DFT-r2SCAN gives KNa2VO4 in P21/m a formation energy of -2.3 eV/atom.

r²SCAN+rVV10 predicts that KBi2Po2 in R-3m has a calculated bandgap energy of 0.0 eV.